Computed values

compound & system & method & remark & electron affinity [eV] \\
\hline
VSe2H & nanosheet & TASK & - & 4.06 \\
PbAt2 & nanosheet, 2L, θ = 180°, At atop At & TASK & - & 2.88 \\
Ca2In2S5 & sheet & DFT (LDA) & - & 5.08 \\
Pb2Bi2S5 & nanosheet & r²SCAN+rVV10 & - & 5.17 \\
LaFI2 & nanosheet, parallel bilayer, I-on-I stacking & DFT (LDA) & - & 3.95 \\
PbZnSeTe & nanosheet, bilayer, 180° twist, Se above a hollow site & HISS & doubtful & 4.36 \\
Ag2BrI & nanosheet, 2L, θ = 0°, I-over-hollow registry & SCAN & doubtful & 4.76 \\
Te2Se & nanosheet, two monolayers stacked with a 180° twist, tellurium above selenium & DFT (LDA) & doubtful & 5.45 \\